optB86b-vdW gives the silver bismuth tungsten oxide Ag₂Bi₂WO₇ in No. 9 a total magnetic moment per atom of 0.00 μ_B/atom.
HSE gives Ag₂BeSiO₄ in No. 82 (temperature: 300) a lattice thermal conductivity along the most conductive direction at room temperature from the Boltzmann transport equation with HSE06 of 3.44 W m⁻¹ K⁻¹, an isotopically pure mean κ_L at room temperature (HSE06, BTE) of 3.28 W m⁻¹ K⁻¹, a HSE06-BTE ratio of four-phonon to total scattering for heat-conducting modes at room temperature of 25.0 %, a phonon mean free path at 50% cumulative lattice thermal conductivity at room temperature (BTE, HSE06) of 12.3 nm, a κ_lat (a axis, 300 K, HSE06 BTE) of 3.44 W m⁻¹ K⁻¹ and a phononic thermal conductivity κ_ph parallel to the crystallographic b axis at room temperature from the BTE at the HSE06 level of 3.44 W m⁻¹ K⁻¹.
r²SCANh gives Ca₇(CN₂)₃F₈ in No. 12 an electronic contribution to the dielectric constant of 2.61, a lowest zone-centre optical mode frequency of 31 cm-1 and a highest optical phonon frequency for q → 0 including the nonanalytic term of 2197 cm-1.
Boltzmann equation in PET-MAD, on a structure that the potential relaxed and DFT didn't gives Bi₄MgSi₃O₁₃ in No. 173 (temperature: 300) a relative weight of the Wigner coherence term in κ_lat at room temperature (BTE with an ML interatomic potential) of 48.94 %, a four-phonon scattering fraction for heat-carrying phonons at room temperature (BTE, MLIP) of 13.0 %, a κ-weighted median phonon MFP (MLIP, BTE, 300 K) of 10.0 nm, an a-axis lattice thermal conductivity at room temperature (BTE, machine-learned potential) of 1.08 W m⁻¹ K⁻¹, a BTE-calculated LTC along the b axis at room temperature using a machine-learning force field (MLFF) of 1.08 W m⁻¹ K⁻¹ and a c-axis phonon thermal conductivity κ_ph at room temperature (Boltzmann transport equation, MLFF) of 1.28 W m⁻¹ K⁻¹.